We ran LDA on PtSeTe (No. 164) (ordered, space group P-3m1, 25% unlike pairs) (remark: doubtful: it includes the strain energy of another functional's geometry) and found that its configurational energy relative to the ordered P-3m1 structure containing 50% unlike pairs is 13.40 meV atom⁻¹.